First-principles data

- Co2PtNi2Al5 (space group I4mm): r2SCAN net spin moment 0.20 μB/atom
- CuFeBr2I2 (space group P1), -1% biaxial strain in the (001) plane: r²SCAN+rVV10 maximum site-projected spin moment 3.712 Bohr magnetons, strain energy 0.346 meV/atom, ⟨σ∥⟩ (tension positive) -0.177 GPa
- C14H8Se2 (space group Pbca), at 2 GPa: r²SCAN+D3(BJ) hole effective mass mh* harmonically averaged over directions 1.138 m₀
- CdI2-type silicon disulfide (space group P-3m1), +2.25% shear strain between [0001] and [11-20]: r2SCAN (remark: doubtful) conduction-band effective mass 0.39 m₀